O-transfer step from adsorbed HCOO to the Rh(111) surface, HCOO* → HCO* + O* by r²SCAN+rVV10//rev-vdW-DF2 (remark: not checked against measurements; the slab's lower magnetic state isn't used) -> ΔE of reaction with adsorbates at infinite separation 0.28 eV